DFT results

When MoTiN₂ in R3m, No. 160 is calculated with PET-MAD-S 1.6 (machine-learned potential), the mean atomic volume is 11.8 Å3/atom.